First-principles data

- rhombohedral Ti7Na6O14 (R-3, No. 148): r2SCAN energy of formation -2.8 eV/atom
- monoclinic RuN3F2 (C2/m, No. 12): DD-r²SCANH with spin-orbit coupling theoretical band gap 4.0 eV
- Zr2GaN (P63/mmc), spin-orbit: if heavy: phonons alone in r²SCAN, at 300 K phonon-limited resistivity at 300 K 29.10 μΩ cm, mean free path of electrons at 300 K in r2SCAN, with any correction for spin-orbit coupling 6.6 nm
- HfZrTa2O9 (Pm): r2SCAN density 7.08 g/cm³, energy above competing phases 33 meV/atom, cohesive energy 7.49 eV/atom
- Hf6TaN8 (Fm-3m): r2SCAN logarithmic mean energy of the phonons that couple in r2SCAN 21.6 meV, London penetration depth without defects in r2SCAN 51 nm, coherence length without defects in r2SCAN 46 nm, spread of the superconducting gap over the Fermi surface in r2SCAN 27 %, product of λ and the phonons' mean square energy in r2SCAN 1201 meV²
- rhombohedral Ti2MnNi5O12 (R3, No. 146): r²SCANh net moment 0.0 μB/atom
- scheelite-type CrSrO4, (001) surface plane, spin-paired calculation: r2SCAN surface energy 0.5 J/m2
- cubic Co2MgO4 (Fd-3m, No. 227), temperature: 300, grain: 1000: r2SCAN lattice thermal conductivity in its best direction at 300 K by the Boltzmann equation in r2SCAN 64.30 W/(m K), mean lattice thermal conductivity with one isotope of each element at 300 K by the Boltzmann equation in r2SCAN 65.06 W/(m K), share of the heat-carrying phonons' scattering that is by four-phonon collisions at 300 K by the Boltzmann equation in r2SCAN 1.9 %, free path beyond which half of the heat is carried at 300 K by the Boltzmann equation in r2SCAN 199.1 nm, lattice thermal conductivity along a at 300 K by the Boltzmann equation in r2SCAN 64.30 W/(m K), lattice thermal conductivity along b at 300 K by the Boltzmann equation in r2SCAN 64.30 W/(m K)
- hexagonal Be4Pb2O7 (P63mc, No. 186): PBEsol energy of formation -2.1 eV/atom
- tetragonal Ga2ZnSiSb4 (I-4, No. 82): r²SCAN+rVV10 shear modulus 35 GPa, Young's modulus 87 GPa
- tetragonal Ga2Zn2BaN4 (P42/m, No. 84): r2SCAN bulk modulus 139 GPa
- triclinic BaCuO4 (P-1, No. 2): Boltzmann equation in r²SCAN+U (remark: without scattering by spins) ratio of the best direction's lattice thermal conductivity to the worst's at 300 K by the Boltzmann equation in r2SCAN+U 1.53, lattice thermal conductivity in its worst direction at 300 K by the Boltzmann equation in r2SCAN+U 2.14 W/(m K), mean lattice thermal conductivity in r2SCAN+U at 300 K 2.65 W/(m K)
- monoclinic V3Bi2K3O12 (C2/c, No. 15), temperature: 300: Boltzmann equation in r²SCAN mean lattice thermal conductivity in r2SCAN at 300 K 1.01 W/(m K), lattice thermal conductivity in its worst direction at 300 K by the Boltzmann equation in r2SCAN 0.85 W/(m K), ratio of the best direction's lattice thermal conductivity to the worst's at 300 K by the Boltzmann equation in r2SCAN 1.48, mean width of the phonons, as a share of their frequency, at 300 K by the Boltzmann equation in r2SCAN 4.93 %, share of the lattice thermal conductivity that is tunnelling between modes at 300 K by the Boltzmann equation in r2SCAN 44.07 %
- monoclinic Mo2NbHg2KTe2Se4 (Cm, No. 8): r²SCAN+rVV10 density 7.08 g/cm³, energy above competing phases 103 meV/atom, cohesive energy 3.67 eV/atom
- half-Heusler ZnLiAs (F-43m, No. 216), temperature: 300: Boltzmann equation in PET-MAD, on a structure that the potential relaxed and DFT didn't mean lattice thermal conductivity at 300 K by the Boltzmann equation in a learned potential 6.48 W/(m K), lattice thermal conductivity in its best direction at 300 K by the Boltzmann equation in a learned potential 6.48 W/(m K), lattice thermal conductivity in its worst direction at 300 K by the Boltzmann equation in a learned potential 6.48 W/(m K), ratio of the best direction's lattice thermal conductivity to the worst's at 300 K by the Boltzmann equation in a learned potential 1.00, mean lattice thermal conductivity with one isotope of each element at 300 K by the Boltzmann equation in a learned potential 6.67 W/(m K), mean width of the phonons, as a share of their frequency, at 300 K by the Boltzmann equation in a learned potential 1.39 %
- tetragonal SnGaAgSiP4 (I-4, No. 82), carriers: holes, per-atom: 0.1: r2SCAN superconducting temperature with 0.1 holes per atom in r2SCAN 8.0 K, superconducting temperature by anisotropic theory with 0.1 holes per atom in r2SCAN 8.4 K, electron-phonon coupling λ with 0.1 holes per atom in r2SCAN 0.80, logarithmic mean energy of the phonons that couple with 0.1 holes per atom in r2SCAN 15.8 meV
- Ni3In2Se (P-6m2): r²SCAN+rVV10 energy of formation -0.2 eV/atom
- orthorhombic Cu2Ag2BaTlSe4 (Cmm2, No. 35): r2SCAN (remark: the magnetic order is undecided) largest atomic moment 0.10 μB, magnetisation 0.03 T, size of the spin polarisation at Fermi level 9 %, lead of parallel spins over the best other order 2 meV per magnetic atom
- rhombohedral Be4ZnTe5 (R3m, No. 160): r²SCAN+rVV10 shear modulus 38 GPa, Young's modulus 93 GPa
- tetragonal W5Pd2Si10Bi2 (I4/mmm, No. 139): r²SCAN, with independent particles film's extinction coefficient k at 365 nm 2.34, film's refractive index n at 365 nm 3.69
- ZnSc8Ti9N18 (C2/m): r2SCAN chroma C* 11, lightness L* 51, yellowness b* -8, least plasma energy over polarisations 4.15 eV, ratio of the second-greatest to the greatest of the three principal plasma energies 0.97, share of sunlight that a flat surface absorbs 50 %
- rhombohedral VTiO3 (R-3, No. 148): r²SCANh largest atomic moment 2.03 μB, magnetisation 0.00 T, lead of parallel spins over the best other order -242 meV per magnetic atom
- trigonal TaHf12CoBa14O42 (P3m1, No. 156): r²SCAN+rVV10 density 8.18 g/cm³, energy above competing phases 15 meV/atom, cohesive energy 7.08 eV/atom
- cubic GaI (Fm-3m, No. 225): r²SCAN+D4 density 4.71 g/cm³
- tetragonal HfCl (P4/nmm, No. 129): r²SCAN+D4 net moment 0.0 μB/atom
- tetragonal PdNa2H4 (I4/mmm, No. 139): HSE06 theoretical band gap 3.5 eV
- tetragonal VS2 (I-4m2, No. 119): r2SCAN volume 18 Å³/atom
- orthorhombic Be2As2O7 (Pmn21, No. 31): HSE06 energy of formation -1.8 eV/atom
- MgGa2O4 (P213): HSE06 with spin-orbit coupling where it matters mean electron mass 0.30 m_e
- monoclinic Se2S (C2, No. 5): HSE06 theoretical band gap 2.3 eV
- tetragonal NiNb2 (I4/mcm, No. 140), (310) surface plane, spin-paired calculation: r2SCAN work function 4.0 eV
- Li4IrH5 (I4/m): r2SCAN net moment 0.0 μB/atom